formula, space group, system, method, remark, result
CuAl₂PSe₂, I-4m2, -, DFT-PBEsol, -, lowest optical phonon at the zone centre (negative if imaginary) 63.77 cm⁻¹; mean lattice thermal conductivity at 300 K 8.847 W/(m K); lattice thermal conductivity across the c axis at 300 K 10.59 W/(m K); mean lattice thermal conductivity at 300 K with a single isotope of each element 9.009 W/(m K)
Sn4SSe2Te, Pmm2, -, DFT (r2SCAN), -, volume 28.5 Å³/atom
BaAu₂Sn₂, I4/mmm, applied [110]–[001] shear of +3%, MACE-MPA-0 (machine-learned potential), without LO-TO splitting, top optical phonon 117 cm-1
AgGa₇, Fm-3m, -, DFT-PBEsol, -, density of states within about 0.2 eV of the Fermi level 0.332 states/eV per atom
RbY₂InS₄, P-6m2, under biaxial strain of +2% in the (11-20) plane, optB88-vdW, -, volume 27.1 Å³/atom
ordered Zn₀.₇₅Cd₀.₂₅O, P-43m, -, DFT-PBEsol, doubtful: the gap is so narrow that the bands may be inverted, mean electron mass 0.05 m_e
NiPbO₃, R-3, -, HSEsol, -, volume 14.9 Å³/atom
Z-phase TaCrN, -, under biaxial strain of -1.5% in the (001) plane, hybrid DFT (HSE06), -, calculated band gap 0.00 eV
Al₂Se₅, C2/m, -, DFT (LDA), -, lowest optical phonon at the zone centre (negative if imaginary) 53.69 cm⁻¹
Nb₃TiMo₄, P4/mmm, -, DFT (r2SCAN), -, density of states within about 0.2 eV of the Fermi level 0.911 states/eV per atom
ordered In₀.₇₅Ga₀.₂₅P, Pm, -, DFT (r2SCAN), -, energy of formation -0.39 eV/atom
CaPt₂Sn, P4/mmm, -, PET-OMat-S (machine-learned potential), -, energy of formation -0.66 eV/atom
AlZr2Au3, P4/mmm, -, hybrid DFT (HSE06), doubtful, density of states within about 0.2 eV of the Fermi level 0.544 states/eV per atom
L12 Pd₃Sn, Pm-3m, under biaxial strain of +1% in the (110) plane, hybrid DFT (HSE06), -, calculated band gap 0.00 eV
tetragonal PbTiO3, P4mm, -2.4% uniaxial strain along [100], DFT-PBEsol, -, "energy relative to the unstrained cell 2.327 meV/atom; uniaxial stress, positive in tension -2.445 GPa"
MgScMoO₄, Imma, -, SevenNet-0 (machine-learned potential), doubtful: it relaxed to a cell whose proportions differ from the given one's by over 8%, shear modulus (Hill average) 37.78 GPa; Young's modulus (Hill average) 102.8 GPa; Poisson's ratio (Hill average) 0.361; longitudinal speed of sound in a polycrystal 6.305 km/s; transverse speed of sound in a polycrystal 2.938 km/s; elastic Debye temperature 425.3 K
Na₂NiZnO₄, P2/m, "+2.4% [100] uniaxial strain, lateral dimensions fixed", DFT-PBEsol, without LO-TO splitting, top optical phonon 530 cm-1
NbAgCu₄, F-43m, -, optB88-vdW, -, energy of formation 0.09 eV/atom
PbTiTeO6, P312, -, mBJ, -, hole mass (harmonic mean over directions) 0.743 m_e
3R-ScCuO₂, -, -1.6% uniaxial strain parallel to [1-100], DFT-PBEsol, -, lowest optical phonon at the zone centre (negative if imaginary) 133.5 cm⁻¹; mean electronic relative permittivity 6.154; long-wavelength refractive index (mean over directions) 2.481
K₂SCl₆, Fm-3m, -, PET-OMAD-S (machine-learned potential), -, lowest optical phonon at the zone centre (negative if imaginary) 16.66 cm⁻¹
Al₂NP, Cm, -, sX-LDA, -, calculated band gap 0.55 eV
K2In2SiGe3O12, P1, -, DFT (r2SCAN), -, mean distance from Si to its 4 nearest neighbours 1.642 Å
TiWS₂Te₂, P-6m2, -, DFT-PBEsol, doubtful: it includes the strain energy of another functional's geometry, energy of formation -0.68 eV/atom